Calculations on neutral v_{Mo} (next to 7 Mo and 7 Nb) in Mo4 Nb3 (space group R3m) (in the molybdenum-rich limit, using a cell of 28 atoms) with DFT-PBEsol (remark: doubtful) yield an E_form of 4.50 eV.
Calculations on neutral v_{Se} in Ge1 Ir1 Se1 (space group P1̄) (36-atom supercell) with DFT-r2SCAN yield a theoretical widest DOS gap near the Fermi level E_F of 0.233 eV and a theoretical E_gap (HOMO-LUMO) of 0.233 eV.
With BEEF-vdW, we obtain for Hf2 N1(001) surface (space group Pnnm) (slab thickness = 4.8 Å) (remark: doubtful: it includes the strain energy of another functional's geometry) a specific surface energy of 2.37 J/m².
With MEAM (force field), we obtain for Co2 Ti3(110) surface (space group P4/mmm) (slab thickness = 4.2 Å) a specific surface energy of 2.43 J/m².
With r2SCAN+SOC, we obtain for Sn_{Ir} in Ge4 Ir1 (space group P3₁21) (1 out of 6) an electronic density of states near the Fermi level (within about 0.4 eV) of 0.281 states/eV per atom.
Calculations on the (110) surface of FeCo2Ga (space group Fm-3m) (8.0 Å film) with DFT-HSE06 (remark: doubtful) yield a work function Φ of 4.56 eV.
Calculations on Ir4Pt4CuNi5 (space group P-1) with DFT-HSE06 yield a net spin moment of 0.58 μB per atom.
Calculations on the (0001) surface of TiZn6 (space group R-3m) (20.7 Å film) with DFT-r2SCAN yield a theoretical E_g of 0.00 eV.
Calculations on As_{P} in P2 S1 Sc6 Te3 (space group P1̄) (1 out of 6) with r2SCAN+SOC yield an electronic density of states near the Fermi level (within about 0.4 eV) of 0.453 states/eV per atom.
Calculations on Hf5ZrP2As2 (space group Amm2) with DFT-r2SCAN yield a density of 10.15 g cm⁻³, an average nearest-neighbour interatomic distance of 2.579 Å, a lattice parameter a of 9.033 Å, a cell parameter along the b axis of 3.556 Å, a length of lattice vector c of 12.18 Å and a Hf–neighbour distance averaged over the 4 closest atoms of 2.659 Å.
With r2SCAN+SOC, we obtain for neutral v_{Rh} (14-fold site) in Au1 Rh4 Ti3 (space group R3̄m) (32-atom supercell) an electronic density of states near the Fermi level (within about 0.4 eV) of 0.606 states/eV per atom.
With AM05, we obtain for Cd_{Mg} in Ca1 Mg4 Sn3 (space group P4/mmm) (doped with 6.25% cadmium) an electronic density of states near the Fermi level (within about 0.4 eV) of 0.273 states/eV per atom.
Calculations on ordered Zr₀.₄Ti₀.₆N(010) surface (space group Immm) (slab thickness = 4.4 Å) with HISS (remark: doubtful: it includes the strain energy of another functional's geometry) yield a specific surface energy of 1.57 J/m².
With DFT-HSE06, we obtain for F substituting for O (next to 2 Ca and 4 Sr) in SrCaO2 (space group P4/mmm) (1 in 16) a theoretical widest DOS gap near the Fermi level E_F of 4.838 eV and a theoretical E_gap (HOMO-LUMO) of 0.000 eV.
Calculations on Ge1 Si1 Ti1 Zr1(010) surface (space group Pm) (slab thickness = 9.2 Å) with DFT-r2SCAN yield an average nearest-neighbour interatomic distance of 2.554 Å, a film thickness t from the outermost nuclear positions of 7.718 Å and a minimum nearest-neighbour distance of 2.457 Å.
Calculations on CsNiCl3-type RbCoCl₃(112̄0) surface (slab thickness = 10.4 Å) with DFT-PBEsol yield a specific surface energy of 0.17 J/m².
Calculations on Ca2La2Ag8Si7Ge (space group I4/mmm) (close pair) with PET-OMAD-S (machine-learned potential) yield a defect pairing energy (negative when pairing is favourable) of -0.002 eV.
With HISS, we obtain for Np1 O2(110) surface (space group Fm3̄m) (slab thickness = 9.4 Å) a maximum site-projected spin moment of 2.668 μ_B.
With r2SCAN+D3(BJ), we obtain for Y substituting for Ti in TiS3 (space group P21/m) (1 in 8) a lattice parameter a of 5.018 Å, a cell parameter along the b axis of 3.444 Å, a length of lattice vector c of 8.918 Å, an average nearest-neighbor distance at the 8-coordinate dopant site of 2.744 Å and a volume change per atom of 3.857 %.
Calculations on neutral v_{Zn} in Cd2 S2 Te1 Zn1 (space group Cm) (36-atom supercell) with DFT (LDA) yield a net spin magnetic moment per cell of 0.000 μ_B and a maximum site-projected spin moment of 0.000 μ_B.
Calculations on Ag1 Pd1 S4 (space group P2/c) with DFT-r2SCAN yield a theoretical E_g of 0.00 eV.
With DFT-r2SCAN, we obtain for Ag1 Pd3 Si4 Zn2 (space group C2) a bulk modulus B_0 of 118 GPa.
Calculations on Ag1 Cl6 Fr2 Sc1 (space group Fm3̄m) with r2SCAN+SOC (remark: doubtful) yield an electron effective mass of 1.08 m0.
Calculations on Al substituting for Pt in PtIn2 (space group Fm-3m) (1 in 8) with optB88-vdW yield an electronic density of states near the Fermi level (within about 0.4 eV) of 0.389 states/eV per atom.